DFT results

Crystal; Symmetry; Case; Functional; Remark; Result
pyrite-type OsSe2; -; -3.6% biaxial strain in the (001) plane; DFT (r2SCAN); -; near-Fermi-level density of states (DOS, window half-width ≈ 0.4 eV) 0.060 states/eV per atom
monoclinic Nb1 O12 Ti5; C2/m; -0.8% biaxial strain in the (001) plane; GFN1-xTB (tight binding); doubtful: the average over energy may be far from the value at the Fermi level itself, and can even change the other way; near-Fermi-level density of states (DOS, window half-width ≈ 0.4 eV) 0.299 states/eV per atom
orthorhombic Li7 Sn2; Cmmm; +0.5% uniaxial strain along [010]; DFT-LDA; -; near-Fermi-level density of states (DOS, window half-width ≈ 0.4 eV) 0.166 states/eV per atom
trigonal Se2 Te6 Ti3 W1; P3m1; -; LAK; -; near-Fermi-level density of states (DOS, window half-width ≈ 0.4 eV) 0.456 states/eV per atom
Nb2CN; P4/mmm; -; DFT (PBEsol); -; near-Fermi-level density of states (DOS, window half-width ≈ 0.4 eV) 0.432 states/eV per atom
trigonal ordered VMoS0.5Se3.5; P3m1; -; rev-vdW-DF2; -; "near-Fermi-level density of states (DOS, window half-width ≈ 0.4 eV) 0.317 states/eV per atom; degree of spin polarisation around EF -17.44 %; maximum local spin moment 0.837 μB"
NiSb3; Im-3; -; revPBE; -; near-Fermi-level density of states (DOS, window half-width ≈ 0.4 eV) 0.505 states/eV per atom
monoclinic ordered MoSe0.5Te1.5; Pm; +1% biaxial strain in the (001) plane; r2SCAN+D3(BJ); -; "near-Fermi-level density of states (DOS, window half-width ≈ 0.4 eV) 0.319 states/eV per atom; strain energy Es 2.154 meV/atom; average in-plane stress (σxx + σyy)/2 (tensile > 0) 1.461 GPa"
tetragonal ordered Ba2Hf0.5Zr0.5NbO6; P4/mmm; -; DFT (PBE); -; near-Fermi-level density of states (DOS, window half-width ≈ 0.4 eV) 0.213 states/eV per atom
trigonal C3 Ge3 Si5 Sn1; P3m1; -; WC; -; near-Fermi-level density of states (DOS, window half-width ≈ 0.4 eV) 0.127 states/eV per atom
monoclinic O4 Ru1 Ti1; P21/c; +2.25% shear strain between [001] and [010]; DFT (PBEsol); -; "near-Fermi-level density of states (DOS, window half-width ≈ 0.4 eV) 0.649 states/eV per atom; degree of spin polarisation around EF -12.66 %; maximum local spin moment 0.360 μB; strain energy Es 1.895 meV/atom; shear stress τ 2.846 GPa"
hexagonal N3 Nb2 V1; P-6m2; +3.6% biaxial strain in the (0001) plane, other dimensions held; DFT (PBEsol); -; "near-Fermi-level density of states (DOS, window half-width ≈ 0.4 eV) 0.259 states/eV per atom; strain energy Es 59.17 meV/atom; average in-plane stress (σxx + σyy)/2 (tensile > 0) 24.75 GPa"
orthorhombic Al1 Pb2 Zr1; Pmma; -; DFT (PBE); -; near-Fermi-level density of states (DOS, window half-width ≈ 0.4 eV) 0.617 states/eV per atom
trigonal Al7 Ge2 Si7; P3m1; -; DFT-LDA; -; near-Fermi-level density of states (DOS, window half-width ≈ 0.4 eV) 0.317 states/eV per atom
hexagonal In9 K1 Ni2; P6/mmm; -1% biaxial strain in the (11-20) plane; DFT (PBEsol); -; "near-Fermi-level density of states (DOS, window half-width ≈ 0.4 eV) 0.348 states/eV per atom; strain energy Es 1.471 meV/atom; average in-plane stress (σxx + σyy)/2 (tensile > 0) -0.889 GPa"
orthorhombic ordered Hf0.5Zr0.5NiAl; Amm2; +2% biaxial strain in the (001) plane, other dimensions held; DFT (PBEsol); -; "near-Fermi-level density of states (DOS, window half-width ≈ 0.4 eV) 0.541 states/eV per atom; strain energy Es 12.54 meV/atom; average in-plane stress (σxx + σyy)/2 (tensile > 0) 6.266 GPa"
gamma-Co2SiO4; -; +3% biaxial strain in the (001) plane; DFT-LDA; doubtful: the average over energy may be far from the value at the Fermi level itself, and can even change the other way; near-Fermi-level density of states (DOS, window half-width ≈ 0.4 eV) 0.598 states/eV per atom
orthorhombic O4 Ti1 V1; Pnc2; -; DFT (PBEsol); -; "near-Fermi-level density of states (DOS, window half-width ≈ 0.4 eV) 0.420 states/eV per atom; degree of spin polarisation around EF 91.41 %; maximum local spin moment 0.937 μB"
Si5GeP8; Pm; -; PW91; -; near-Fermi-level density of states (DOS, window half-width ≈ 0.4 eV) 0.119 states/eV per atom
WRu3O8; Cmmm; -; revPBE; -; near-Fermi-level density of states (DOS, window half-width ≈ 0.4 eV) 0.553 states/eV per atom
trigonal ordered WSnS3Te0.5Se0.5; P3m1; -; DFT (PBE); -; near-Fermi-level density of states (DOS, window half-width ≈ 0.4 eV) 0.316 states/eV per atom
TaW2MoS8; Pmm2; +2.25% shear strain between [100] and [001]; DFT-LDA; -; near-Fermi-level density of states (DOS, window half-width ≈ 0.4 eV) 0.216 states/eV per atom
Hf4AlGa; P4/mcc; -; DFT (PBE); -; "near-Fermi-level density of states (DOS, window half-width ≈ 0.4 eV) 0.967 states/eV per atom; total-energy difference E − E(ordered I422) 1.464 meV/atom"
rhombohedral ordered Hf0.5Zr0.5Mo2N3; R3; +1.6% biaxial strain in the (0001) plane, other dimensions held; DFT (PBE); -; "near-Fermi-level density of states (DOS, window half-width ≈ 0.4 eV) 0.455 states/eV per atom; strain energy Es 10.88 meV/atom; average in-plane stress (σxx + σyy)/2 (tensile > 0) 9.972 GPa"